First-principles data

Formula & Space group & System & Functional & Volume [Å^3/atom] \\
\hline
TiFe4In & F-43m & (111)-plane biaxial strain: +0.8% & MACE-MPA-0 (machine-learned potential) & 14 \\